Calculated properties

At the WC level, the trigonal As2CaCd2(11-20) surface [P-3m1] (4.4 Å thin film) shows an electron affinity of 3.37 eV.
Experiment gives TiO2 (phase not stated) an electron affinity of 3.9 eV. At the GGA-PBEsol level, the (100) facet of O2Ti(B) [C2/m] (5.8 Å thin film) shows an electron affinity of 4.62 eV.
In the lab, O2Si (amorphous) shows an electron affinity of 0.9 eV (300 K, approximate). According to GGA-PBEsol, the (001) facet of low cristobalite (O2Si) (12.4 Å thin film) has an electron affinity of 4.41 eV.
According to PBE+rVV10L, a sheet of InTeI [P21/c] (2 layers) has an electron affinity of 4.21 eV.
According to PBE0@PBE, a two-dimensional crystal of ordered Ge0.5Si0.5P has an electron affinity of 3.36 eV.
According to HSE06@PBE, a two-dimensional crystal of rhombohedral ordered InSe0.5S0.5 [R3m] (N = 3 layers) (remark: doubtful) has an electron affinity of 4.28 eV.
At the LAK level, the alpha-quartz GeO2(0001) surface [P3121] (9.5 Å thin film) shows an electron affinity of 4.41 eV.
At the r²SCAN level, a sheet of CaBr2 shows an electron affinity of 2.39 eV.
According to HSE06@PBE, a two-dimensional crystal of monoclinic Mo2S2Se4W [Cm] (1L) has an electron affinity of 3.34 eV.
According to r2SCAN+D4, a two-dimensional crystal of brucite H2MgO2 [P-3m1] (N = 3 layers) has an electron affinity of 0.60 eV.
At the r²SCAN level, a two-dimensional crystal of orthorhombic As [Cmce] (1L) shows an electron affinity of 3.81 eV.
According to GGA-PBE, neutral Te_Se (next to 3 Bi and 3 Sb) in a sheet of ordered BiSbSe1.5Te1.5 (20-atom supercell) (remark: doubtful) has an electron affinity of 4.85 eV.
As measured, CuInSe2 (chalcopyrite, I-42d) has an electron affinity of 4.58 eV (300 K). According to GGA-PBE, the chalcopyrite CuInSe2(110) surface [I-42d] (4.2 Å thin film) has an electron affinity of 4.06 eV.
At the GGA-PBE level, the monoclinic GaO3Sc(100) surface [C2/m] (12.7 Å thin film) shows an electron affinity of 3.04 eV.
At the GGA-PBE level, a two-dimensional crystal of HfSeTe (biaxial strain ε_∥ = +4.8%) (remark: doubtful) shows an electron affinity of 4.60 eV.
According to GGA-PBE, the scheelite-type O4RbTc(001) surface (13.1 Å thin film) has an electron affinity of 3.82 eV.